HSE06-D3(BJ)//r²SCAN+rVV10 run on amorphous Si3N4 with 4.3 F and 4.3 NH per nm², etch step F2(g) → F (on a further H) + F (on a further N), with the surface's N-H parted, which frees HF (the first reaction of F2 near the Si-N back bond of (*N)3SiF), near the site: one N that starts bonded to Si at 1.74, Si at 1.77 and Si at 1.79 Å, 1.16 nm² cell (remark: one patch of a glass that a learned potential made; one site of one small amorphous model; the surface is metastable, as it has a lower form) finished: calculated initial thin-slab band gap including surface states = 4.97 eV, pre-reaction highest occupied energy level of the slab with respect to vacuum = -6.93 eV, slab conduction band minimum (CBM) including surface states, relative to vacuum, before reaction = -1.96 eV
HSE06-D3(BJ)//r²SCAN+rVV10 run on bare GaN(10-10), etch step NF3(g) → 3 F (each on 1 Ga) + N (on 1 N), which frees N2, with the surface's Ga-N formed, and Ga-N and Ga-N parted (NF3 breaking its N-F bond), 0.99 nm² cell finished: calculated initial thin-slab band gap including surface states = 2.82 eV, pre-reaction highest occupied energy level of the slab with respect to vacuum = -6.32 eV, slab conduction band minimum (CBM) including surface states, relative to vacuum, before reaction = -3.50 eV, calculated thin-slab band gap including surface states at the transition state = 1.55 eV, calculated bandgap of the thin slab with surface states in the adsorbed-product configuration = 2.58 eV
HSE06-D3(BJ)//r²SCAN+rVV10 run on H/Ge(111) at a coverage of one H on every top-layer Ge atom, etch step (*Ge)GeH2F + HF(g) + H2O(g) → *GeH + GeH2F2(g) + H2O(g) (HF breaking the last Ge-Ge back bond, with H2O as the proton's relay), 1.25 nm² cell (remark: its k-points omit Γ, so the gap may be too wide) finished: calculated initial thin-slab band gap including surface states = 1.82 eV, pre-reaction highest occupied energy level of the slab with respect to vacuum = -5.00 eV, slab conduction band minimum (CBM) including surface states, relative to vacuum, before reaction = -3.18 eV, calculated post-step slab gap (thin slab, incl. surface states, free of gaseous products) = 1.82 eV, vacuum-aligned highest occupied level of the product slab, free of gaseous products = -4.87 eV, vacuum-aligned lowest unoccupied level of the product slab, free of gaseous products = -3.06 eV
HSE06-D3(BJ)//r²SCAN+rVV10 run on α-cristobalite SiO2(101) surface with 4.9 single silanol groups/nm², reaction O-Ta(NMe2)4* → O-TaH(NMe2)3* + MeN=CH2 (β-hydride elimination; following O-H* + Ta(NMe2)5 → O-Ta(NMe2)4* + HNMe2; the grafted Ta is bonded to one O of the surface), 1.63 nm² cell (remark: the saddle may be that of another motion) finished: calculated band gap of the thin slab at the transition state (surface states included) = 4.21 eV
HSE06-D3(BJ)//r²SCAN+rVV10 run on bare (1-102)-oriented α-Al2O3 surface, etch step *Al + *OH + HCl(g) → *Al-Cl + H2O(g) (HCl turning OH into H2O; once the site has reacted with 1 HCl), 1.22 nm² cell (remark: the saddle covers only a later part of the step) finished: calculated thin-slab band gap including surface states at the transition state = 5.56 eV
HSE06-D3(BJ)//r²SCAN+rVV10 run on uncovered In0.5Ga0.5As (110) crystal face, etch step NF3(g) → F (on 1 In) + NF2 (on 1 As) (NF3 breaking its N-F bond), 1.46 nm² cell (remark: its k-points omit Γ, so the gap may be too wide; the alloy is an ordered stand-in) finished: calculated initial thin-slab band gap including surface states = 1.97 eV, pre-reaction highest occupied energy level of the slab with respect to vacuum = -5.54 eV, slab conduction band minimum (CBM) including surface states, relative to vacuum, before reaction = -3.56 eV, calculated thin-slab band gap including surface states at the transition state = 1.41 eV, calculated bandgap of the thin slab with surface states in the adsorbed-product configuration = 1.97 eV
HSE06-D3(BJ)//r²SCAN+rVV10 run on (100) surface of Si0.5Ge0.5 in the 2×1 reconstruction with one H at each end of every dimer, etch step (*Si)GeF3 + HF(g) → *SiH + GeF4(g) (HF breaking the last Ge-Si back bond; once the site has reacted with 2 HF), at the Ge that starts bonded to F at 1.73, F at 1.75, F at 1.75 and Si at 2.39 Å, whose 2.39 Å bond breaks, 1.22 nm² cell (remark: its k-points omit Γ, so the gap may be too wide; one random arrangement of the alloy) finished: calculated initial thin-slab band gap including surface states = 2.22 eV, pre-reaction highest occupied energy level of the slab with respect to vacuum = -5.88 eV, slab conduction band minimum (CBM) including surface states, relative to vacuum, before reaction = -3.66 eV, calculated thin-slab band gap including surface states at the transition state = 2.08 eV
HSE06-D3(BJ)//r²SCAN+rVV10 run on (10-10) face of AlN with one F adsorbed on each topmost Al site and one H on each topmost N site, etch step *Al + *NH + HF(g) + H2O(g) → *Al-F + *NH-H + H2O(g) (HF splitting its H-F bond over Al and NH, with H2O as the proton's relay), 0.93 nm² cell (remark: the product has a lower form) finished: calculated post-step slab gap (thin slab, incl. surface states, free of gaseous products) = 6.04 eV, vacuum-aligned highest occupied level of the product slab, free of gaseous products = -9.42 eV, vacuum-aligned lowest unoccupied level of the product slab, free of gaseous products = -3.38 eV
HSE06-D3(BJ)//r²SCAN+rVV10 run on H/Si(110) at a coverage of one H on every top-layer Si atom, etch step (*Si)(*SiH)SiF2 + H2O2(g) → (*SiH)SiF2(OH) + *Si(OH) (H2O2 breaking the Si-Si back bond; once the site has reacted with 1 HF), 1.25 nm² cell (remark: its k-points omit Γ, so the gap may be too wide) finished: calculated initial thin-slab band gap including surface states = 2.49 eV, pre-reaction highest occupied energy level of the slab with respect to vacuum = -5.75 eV, slab conduction band minimum (CBM) including surface states, relative to vacuum, before reaction = -3.26 eV, calculated post-step slab gap (thin slab, incl. surface states, free of gaseous products) = 2.52 eV, vacuum-aligned highest occupied level of the product slab, free of gaseous products = -5.68 eV, vacuum-aligned lowest unoccupied level of the product slab, free of gaseous products = -3.15 eV
HSE06-D3(BJ)//r²SCAN+rVV10 run on NH2/OH/NH-terminated a-Si2N2O (1.7, 3.4 and 3.4 groups/nm², respectively), etch step (*NH)2(*O)Si(OH) + HF(g) + NH3(g) → (*NH)2SiF(OH) + *OH + NH3(g) (HF breaking the Si-O back bond, with NH3 as the proton's relay), at the Si that starts bonded to O at 1.62, O at 1.66, N at 1.70 and N at 1.73 Å, whose 1.66 Å bond breaks, 1.18 nm² cell (remark: one patch of a glass that a learned potential made; one site of one small amorphous model; the surface is metastable, as it has a lower form) finished: calculated initial thin-slab band gap including surface states = 5.19 eV, pre-reaction highest occupied energy level of the slab with respect to vacuum = -6.25 eV, slab conduction band minimum (CBM) including surface states, relative to vacuum, before reaction = -1.06 eV
HSE06-D3(BJ)//r²SCAN+rVV10 run on clean AlAs(110), reaction As4(g) → As4* (adsorption of a growth species), 1.36 nm² cell (remark: its k-points omit Γ, so the gap may be too wide) finished: calculated surface-state-inclusive gap of the thin slab before adsorption = 2.20 eV, slab HOMO level before adsorption, relative to the vacuum level = -6.00 eV, lowest unoccupied state of the slab without the adsorbate, relative to E_vac = -3.80 eV, calculated gap of the adsorbate-covered slab, surface states included = 2.12 eV, vacuum-aligned HOMO energy of the slab with the molecule adsorbed = -5.46 eV, lowest empty level of the slab after adsorption of the molecule, with respect to the vacuum level = -3.34 eV
r²SCAN+rVV10 run on amorphous InGaZnO4 with 6.9 OH per nm², reaction O-SnCl3* + H2O → O-SnCl2(OH)* + HCl (co-reactant's ligand exchange; following O-H* + SnCl4 → O-SnCl3* + HCl; the grafted Sn is bonded to one O and one OH of the surface), 1.16 nm² cell (remark: one patch of a glass that a learned potential made) finished: calculated band gap of the thin slab before the reaction step (surface states included) = 2.18 eV, calculated E_LUMO − E_HOMO of the thin slab after the step (surface states counted, any volatile product removed) = 2.20 eV